Calculated properties

Ga3 N1 P1 Sb1 in Cm, no. 8 by SevenNet-0 (machine-learned potential) => formation enthalpy -0.1 eV/atom
In1 Na2 S3 Sc1 Se1 in Pm, no. 6 by AM05 => formation enthalpy -1.3 eV/atom
HgZn4S4Se in Imm2 by optPBE-vdW => formation enthalpy -0.7 eV/atom
Ag2 Al1 Ga1 Se2 Te2 in C2, no. 5 by PET-MAD-S 1.6 (machine-learned potential) => formation enthalpy -0.5 eV/atom
Al1 Se2 Sn1 in I4/mcm, no. 140 by HSE06 => formation enthalpy -0.7 eV/atom
Co2 Ni1 Sn2 in P-6m2, no. 187 by MS2 (remark: not the ground state; doubtful: it includes the strain energy of another functional's geometry) => formation enthalpy -0.2 eV/atom
N1 P1 Sr3 in Cm, no. 8 by HSE06 => formation enthalpy -0.7 eV/atom
Au4 Ba2 Cd2 Hg1 Zn1 in C222, no. 21 by r2SCAN+SOC => formation enthalpy -0.6 eV/atom
In2 N1 P1 in Pmm2, no. 25 by PBEsol => formation enthalpy 0.0 eV/atom
Ta10PdPt in C2/m by rSCAN (remark: doubtful: it includes the strain energy of another functional's geometry) => formation enthalpy -0.2 eV/atom
Ru3 Ta5 in Cmmm, no. 65 by SCAN+rVV10 => formation enthalpy -0.4 eV/atom
N1 Sc3 Zn1 in Pm-3m, no. 221 by PBEsol => formation enthalpy -1.0 eV/atom
Ca1 Ga1 Ir1 Zn1 in R3m, no. 160 by HSE06 (remark: doubtful: it includes the strain energy of another functional's geometry) => formation enthalpy -0.4 eV/atom
C3 Si1 Ta4 in Pmm2, no. 25 by SevenNet-l3i5 (machine-learned potential) (remark: doubtful: it relaxed to a cell whose proportions differ from the given one's by over 8%) => formation enthalpy 0.0 eV/atom
Al3 Co2 Ru1 in P4/mmm, no. 123 by HSE06 => formation enthalpy -0.6 eV/atom
As1 Pt1 Y1 in P6_3mc, no. 186 by WC => formation enthalpy -1.2 eV/atom
Ag2Au2SnSb in P4mm by MACE-MPA-0 (machine-learned potential) => formation enthalpy -0.1 eV/atom
Au1 Fe4 Hf1 in F-43m, no. 216 by r²SCAN => formation enthalpy -0.2 eV/atom
CrFe4Ni in F-43m by PBEsol (remark: doubtful) => formation enthalpy 0.1 eV/atom
Ga1 Pd5 in P-62m, no. 189 by rSCAN (remark: doubtful: it includes the strain energy of another functional's geometry) => formation enthalpy -0.3 eV/atom
ScAu2Si2 in I4/mmm by LDA (remark: doubtful: it includes the strain energy of another functional's geometry) => formation enthalpy -0.5 eV/atom
BaSn2F6 in Immm by r²SCAN => formation enthalpy -2.9 eV/atom
LaZnSi in Pmmm by PET-MAD-S 1.6 (machine-learned potential) => formation enthalpy -0.7 eV/atom
Al1 Nb1 Pd2 in P4/mmm, no. 123 by r²SCAN => formation enthalpy -0.6 eV/atom
Al2Te3 in I41md by PBEsol => formation enthalpy -0.4 eV/atom [observed: Al2Te3 (phase not stated): formation enthalpy -0.676 eV/atom (298 K, combustion microbomb calorimetry)]
HfTiNi3W in R3m by PET-OMat-S (machine-learned potential) => formation enthalpy -0.2 eV/atom
Au1 In1 La1 Sr1 in F-43m, no. 216 by HSE06 (remark: doubtful: it includes the strain energy of another functional's geometry) => formation enthalpy -0.6 eV/atom
Cs2 H9 Ni3 Rb1 in R-3m, no. 166 by r²SCAN => formation enthalpy -0.1 eV/atom
As3 Ba4 Bi1 Cd2 in Cm, no. 8 by r2SCAN+SOC => formation enthalpy -1.1 eV/atom
F6 In2 Ti1 in C2/m, no. 12 by rVV10 => formation enthalpy -2.8 eV/atom
Mg1 Rh1 Zn1 in Imma, no. 74 by SCAN => formation enthalpy -0.5 eV/atom
Ga4AlAsP4 in R3m by PBEsol => formation enthalpy -0.4 eV/atom